ZnO(0001) (wurtzite, hydroxylated, 5.6 bridging OH/nm²), C atom (in C2H6Al; bonded to 3 H and Al; C-Al 2.00 Å) of reacted AlMe2Cl (split into C2H6Al (on O) and Cl (on Zn)), adsorbed at an areal density of 0.92/nm² by r²SCAN ΔSCF on r²SCAN+rVV10 geometries (remark: not checked against measurements; the slab has an unscreened polarization field; other products may be lower) => C 1s BE shift from the vapor-phase Me2AlCl value for C with bonds to 3 H and Al -3.29 eV, initial-state part of the C 1s shift (relative to C bonded to 3 H and Al in gaseous AlMe2Cl) -1.77 eV, final-state (screening) part of the C 1s shift (relative to C bonded to 3 H and Al in gaseous AlMe2Cl) -1.52 eV
SiMe3(NMe2) adsorbed on Si(100)-(2×1), with one OH and one H on each dimer, and every OH on the same side of the row, molecular adsorption, coverage 0.85 nm⁻² by CCSD(T)-corrected RPA+rSE//r²SCAN+rVV10 (remark: not checked against measurements) => binding energy to the surface (negative if bound) -0.73 eV
formation of 2 H* from surface-bound H2 on the (0001) facet of Ru with C2H5 already adsorbed at an areal density of 3.9 nm⁻², supercell area of 1.02 nm² by RPBE//rev-vdW-DF2 => Ea of the reverse step, with the products adsorbed apart as the reference 0.84 eV, ETS relative to the gas-phase reactant 0.01 eV, ETS(covered) − ETS(clean), both relative to the gas phase 0.26 eV
TaN in P-6m2, C_{i} defect, another low site, C takes a site of N and pushes that atom out, C next to 1 N, host N displaced off the lattice sites, 0.61 Å from the nearest ideal N site by r2SCAN => Bader charge on C -0.36 e, QTAIM atomic basin volume of C 7.3 Å3
Mg and Ti co-doped wurtzite AlN (12.5% and 12.5% of cation sites, respectively), fully relaxed, single Al36Mg6Ti6N48 SQS by HSE06 (remark: the same calculation in r2SCAN+rVV10 missed its lab check) => thickness coupling coefficient kt² 12.0 %
w-ZnO with 2.08% Ti and 2.08% compensating vacancies on the cation sublattice, stress-free, Zn46TiO48 SQS supercell, one configuration, monodomain by PBEsol (remark: not checked against measurements) => stress-form piezoelectric constant (e33) 1.20 C m⁻², stress-form piezoelectric constant (e31) -0.64 C m⁻², stress-form piezoelectric constant (e15) -0.48 C m⁻², substrate-clamped piezoelectric coefficient (e31,f) -1.25 C m⁻²
the gas-phase dissociative electron attachment e⁻ + TeOF → TeF⁻ + O by ωB97M-V//ωB97X-D3(BJ) (remark: not checked against measurements) => thermodynamic energy threshold E_thr at 0 K 1.64 eV
2H Cu3Al martensite, a < b setting by RPBE (remark: not checked against measurements) => ballistic-limit conductance per cross-sectional area, current crossing the (111) plane 0.975 ×10¹⁵ S/m², ballistic conductance per area, mean over all planes 0.967 ×10¹⁵ S/m²
Si(OEt)4 adsorbed on bare bixbyite Y2O3(111), molecular adsorption, coverage 0.52 nm⁻² by r²SCAN+rVV10 => net atoms-in-molecules (Bader) charge on the adsorbate -0.06 e, shift in the local vacuum level above the surface upon adsorption -0.24 eV
wurtzite GaN with Li on 8.33% of the cation sites and Si on 16.7% of the cation sites, stress-free, one quasi-random Ga36Si8Li4N48 cell by r²SCAN+rVV10 => V per cation 21.74 Å3, axial ratio 1.628, u_avg (wurtzite internal parameter) 0.3761
beta-Si3N4, O_{N}-C_{Si} complex, charge -2, spin 1/2, on the N site with 3 Si at a mean 1.74 Å, about C1 symmetry, nucleus: Si with 4 N at 1.71 to 1.74 Å, 2.51 Å from the atom with the most spin by HSE06 (remark: the isotropic part lacks core polarization) => ²⁹Si HFC Axx (principal value of smallest magnitude) -59.3 MHz, intermediate-magnitude principal value of the ²⁹Si hyperfine tensor -59.4 MHz, ²⁹Si A-tensor eigenvalue of greatest magnitude -70.7 MHz
reaction Mo((CH3)3CN)2(N(CH3)2)(NH)* + H* → Mo((CH3)3CN)2(NH)* + HN(CH3)2* on Mo/N-terminated β-Mo2N(001) by rev-vdW-DF2 (remark: the program warned about an electronic state; the saddle is only one stage's, and another may be higher; DFT didn't follow the whole path) => Mo–N distance in the transition state, breaking bond 2.44 Å, forming N-H bond distance at the TS 1.33 Å, magnitude of the imaginary vibrational wavenumber at the saddle point, slab kept rigid 1084 cm-1, q_Bader(ads) at the TS -1.49 e, zero-point energy correction to the forward activation energy 0.05 eV